DFT results

Q: What does B2GP-PLYP-D3(BJ)//ωB97X-D3(BJ) give for the gas-phase dissociation SiH2(OMe) → SiH(OMe) + H (remark: not checked against measurements)?
A: The BDE(0 K) is 2.31 eV.